the SiGe(110)–Tl interface was studied in r²SCAN with HSE06 band edges, where its Schottky barrier height for electrons equals 0.797 eV and its Schottky barrier height for holes equals 0.237 eV.
the SiGe(110)–Sr5Ge3 interface was studied in r²SCAN with HSE06 band edges, where its Schottky barrier height for electrons equals 0.645 eV and its Schottky barrier height for holes equals 0.389 eV.
Pmmn Cu3Al(001) on R-3m B(10-11) was studied in r²SCAN+rVV10 with HSE06 band edges (remark: this method failed a lab check: a barrier's change between two metals on one substrate), where its Schottky barrier height for electrons equals 1.39 eV and its Schottky barrier height for holes equals 0.667 eV.
a TaB2(0001)/InF3(0001) stack was studied in r²SCAN+rVV10 with HSE06 band edges (remark: this method failed a lab check: a barrier's change between two metals on one substrate), where its Schottky barrier height for electrons equals 1.09 eV and its Schottky barrier height for holes equals 5.34 eV.
Ir(001) in contact with YOF(0001) was studied in r²SCAN+rVV10 with HSE06 band edges, where its Schottky barrier height for electrons equals 4.13 eV.
an Ag(111)/SnO2(101) stack, coincidence cell 3 was studied in r²SCAN+rVV10 with HSE06 band edges (remark: this method failed a lab check: a barrier's change between two metals on one substrate), where its Schottky barrier height for electrons equals -0.0149 eV and its Schottky barrier height for holes equals 2.87 eV. Experiment gives Ag on SnO2 a Schottky barrier for electrons of 0.65 eV (298 K, photoresponse).
Within r²SCAN+rVV10 with HSE06 band edges, Pnma PtGe(001) on Fm-3m LiCl(100) (remark: this method failed a lab check: a barrier's change between two metals on one substrate) is found to have a Schottky barrier height for electrons of 3.80 eV and a Schottky barrier height for holes of 4.09 eV.
Within r²SCAN with HSE06 band edges, the BeTe(110)–ZrC interface (remark: this method failed a lab check: a barrier's change between two contacts on one III–V crystal; this method failed a lab check: a barrier's change between two nitrides or other such compounds on Si or Ge) is found to have a Schottky barrier height for electrons of 1.86 eV and a Schottky barrier height for holes of 0.547 eV.